DFT results

| Crystal | Space group | Method | Remark | Result |
|---|---|---|---|---|
| Bi4O4TeS | Cmmm | LDA | - | volume 18.4 Å³ per atom |
| NbSi | Fm-3m | MACE-MPA-0 (machine-learned potential) | - | formation energy -0.23 eV per atom |
| AgLiNaAs | F-43m | TASK | - | calculated smallest direct gap 0.666 eV |
| La2P | Pnnm | HSE06 | without LO-TO splitting | highest zone-center phonon 271 cm⁻¹ |